Compound & Symmetry & Functional & Remark & Formation energy [eV per atom] \\
\hline
K5CuSb2 (potassium copper antimonide) & R-3m, no. 166 & r²SCAN+D3(BJ) & - & -0.5 \\
MgHg2Zn3Te6 (magnesium mercury zinc telluride) & P3m1, no. 156 & HSE06 & - & -0.6 \\
W2VB4 & Immm & LDA & doubtful: it includes the strain energy of another functional's geometry & -0.6 \\
Ag2HgGeSe2Te2 & Fmm2, no. 42 & r2SCAN & - & -0.2 \\